We ran r²SCAN on Ga2TaSbO8 (Cmmm) and found that its Sb a-axis RMS displacement at 298 K is 0.048 Å, its √⟨u_b²⟩ of Sb at 298 K is 0.070 Å, its root-mean-square displacement of antimony along the c axis at 298 K is 0.047 Å, its O a-axis RMS displacement at 298 K is 0.071 Å, its √⟨u_b²⟩ of O at 298 K is 0.077 Å and its root-mean-square displacement of oxygen along the c axis at 298 K is 0.064 Å.
When Ag2NiF4 (Pbam) is calculated with r2SCAN+U and HSE06, the ion-clamped dielectric constant is 3.00, the ionic part of the relative permittivity is 5.39, the index of refraction is 1.73, the double refraction is 0.015, the reflectivity below the band gap is 0.072 and the electronic polarizability αe is 8.62 Å³ per formula unit.
When altaite (PbTe) is calculated with r2SCAN+rVV10 and r2SCAN, the electron polaron coupling constant α is 0.472, the electron polaron binding energy is 7.0 meV, the electron polaron effective mass is 0.16 m_e, the hole Fröhlich parameter αh is 0.432, the Eb (hole polaron) is 6.4 meV and the hole polaron effective mass is 0.13 m_e.
We ran PBEsol + SOC on Pt2Te3 (R-3m) and found that its phonon energy ħω below which 50% of the resistivity ρ(77 K) arises is 10 meV.
We ran r2SCAN + SOC on valence-band holes in paracelsian (BaAl2Si2O8) (remark: The holes are so heavy that they may hop rather than move in bands, which the calculation assumes) and found that its thermopower S with 1e+18 carriers/cm³ at 600 K is 834 uV/K, its thermopower S with 1e+19 carriers/cm³ at 600 K is 636 uV/K, its thermopower S with 1e+20 carriers/cm³ at 600 K is 438 uV/K and its thermopower S with 1e+21 carriers/cm³ at 600 K is 240 uV/K.
We ran r²SCAN on GdZnAsO (P4/nmm) and found that its phonon free energy Fph(50 K) is 37 meV per atom, its phonon free energy Fph(100 K) is 34 meV per atom, its phonon free energy Fph(200 K) is 15 meV per atom, its phonon free energy Fph(298 K) is -13 meV per atom, its phonon free energy Fph(600 K) is -141 meV per atom and its phonon free energy Fph(1000 K) is -369 meV per atom.
We ran r²SCAN on Hf2ON2 (I4/mmm) and found that its average linear CTE at 1000 K is 2.3 ppm/K and its average linear CTE at 1300 K is 2.4 ppm/K.
We ran r2SCAN+U on Ba3Ta2MoO9 (barium tantalum molybdenum oxide) (P-3m1) and found that its one-dimensional rms displacement of Ba atoms at 298 K is 0.076 Å, its one-dimensional rms displacement of Ta atoms at 298 K is 0.051 Å, its one-dimensional rms displacement of Mo atoms at 298 K is 0.051 Å and its one-dimensional rms displacement of O atoms at 298 K is 0.079 Å.
We ran r2SCAN+rVV10 on CdGaSbSe (R3m) and found that its average on-site harmonic force constant for cadmium is 82 N/m, its average on-site harmonic force constant for gallium is 135 N/m, its average on-site harmonic force constant for antimony is 152 N/m and its average on-site harmonic force constant for selenium is 119 N/m.
When electrons in Cu4In3AlSe8 (P1) is calculated with r2SCAN + SOC (remark: The undoped crystal's own electrons and holes change the coefficient by 10 μV/K or more up to 10¹⁸ per cm³ at 600 K and up to 10¹⁹ at 900 K, and the second set's often at heavier doping and lower temperature too. Those values hang on the gap, and on giving electrons and holes the same relaxation time. r2SCAN usually makes a gap too narrow. HSE06 gives these bands a gap of 1.01 eV), the thermopower S with 1e+18 carriers/cm³ at 600 K is -210 uV/K and the thermopower S with 1e+19 carriers/cm³ at 600 K is -108 uV/K.
When n-type carriers in orthorhombic perovskite CaZrS3 is calculated with HSE06 + SOC, the peak thermoelectric power factor per relaxation time at 300 K is 25 ×10¹⁰ W/(m K² s), the peak thermoelectric power factor per relaxation time at 600 K is 53 ×10¹⁰ W/(m K² s) and the peak thermoelectric power factor per relaxation time at 900 K is 77 ×10¹⁰ W/(m K² s).
We ran r²SCAN on TiCrP (P-62m) and found that its phonon free energy Fph(50 K) is 54 meV per atom, its phonon free energy Fph(100 K) is 53 meV per atom, its phonon free energy Fph(200 K) is 44 meV per atom, its phonon free energy Fph(298 K) is 28 meV per atom, its phonon free energy Fph(600 K) is -63 meV per atom and its phonon free energy Fph(1000 K) is -241 meV per atom.